First-principles data

With r²SCAN+rVV10, we obtain for Cu₇Sn₆Bi₃ [R3̄m, no. 166] a magnetic moment per atom of 0.0 μ_B/atom. Calculations on Ba₂Nb₄O₇ [P4/mmm, no. 123] with r2SCAN yield a magnetic moment per atom of 0.0 μ_B/atom. With r2SCAN, we obtain for RhNbO₄ [I4₁md, no. 109] a magnetic moment per atom of 0.0 μ_B/atom. With r²SCANh, we obtain for CaY₂Co₂Si₃O₁₂ [I4₁/acd, no. 142] a magnetic moment per atom of 0.0 μ_B/atom.